We ran BLYP on the Cd2 Cs2 Po2 S1 (010) surface (C2/m) (9.4 Å slab) and found that its E_vac − E_CBM is 2.47 eV.
We ran r²SCAN on a freestanding sheet of titanium(III) chloride (C2/c) (1-layer slab) and found that its E_vac − E_CBM is 5.12 eV.
We ran HSE06 on Co1 Cr1 P2 (P21/m) and found that its D(E) averaged from about 0.2 eV below to about 0.2 eV above EF is 0.356 states/eV per atom.
When Co4 P4 Se1 Te3 (Pc) is calculated with PBEsol, the aggregate shear-wave velocity VS is 3.717 km/s and the θD from elastic constants is 487.1 K.